Formula, Symmetry, Case, Functional, Remark, Result
(0 1 0)-oriented ordered In0.4Ga0.6As0.8Sb0.2 surface, Cm, 6.3 Å slab, revTPSS, doubtful: it includes the strain energy of another functional's geometry, E_surf 0.52 J m-2
TaSTe, P-6m2, "N replacing S, 25% N substitution", PBE+D3(BJ), -, unit-cell edge length a 3.309 angstrom; c 12.85 angstrom; average of the 3 shortest interatomic distances from the doping site 2.091 angstrom; relative change in mean atomic volume -5.423 %